{"compound": "(211)-oriented B2 ReTi surface", "method": "r²SCAN", "E_surf [J m-2]": 3.10}
{"compound": "Cu2SiTe3", "space_group": "Cc", "system": "(13-3) surface", "method": "r²SCAN", "remark": "may be polar", "E_surf [J m-2]": 0.36}